First-principles data

wurtzite GaN with Zn on 4.17% of the cation sites and Zr on 4.17% of the cation sites, stress-free, one quasi-random Ga44Zn2Zr2N48 cell, uniform polarization reversal through the layered hexagonal structure / LDA (remark: not checked against measurements) / ferroelectric switching energy barrier 421.5 meV per formula unit / end-point energy difference of the switching path (final minus initial) at fixed dopant arrangement 1.0 meV per formula unit / spontaneous polarisation along c, taken as half the switched charge 133.8 μC/cm2
polar orthorhombic (Pca21) ZrO2 with Mn on 3.12% of the cation sites and compensating vacancies on 1.56% of the O sites, stress-free, one quasi-random Zr31MnO63 cell, lowest unconstrained path found for polarization reversal in 32 formula units / LDA (remark: not checked against measurements) / ferroelectric switching energy barrier 24.9 meV per formula unit
wurtzite AlN with La on 16.7% of the cation sites, with the dopants filling whole columns along c, stress-free, Al40La8N48 cell, uniform polarization reversal through the layered hexagonal structure / HSE06 on r2SCAN+rVV10 geometries (remark: not checked against measurements) / ferroelectric switching energy barrier 348.2 meV per formula unit
polar orthorhombic (Pca21) ZrO2 with Ga on 6.25% of the cation sites and Ta on 6.25% of the cation sites, stress-free, one quasi-random Zr28Ga2Ta2O64 cell, lowest unconstrained path found for polarization reversal in 32 formula units / LDA (remark: not checked against measurements) / ferroelectric switching energy barrier 18.9 meV per formula unit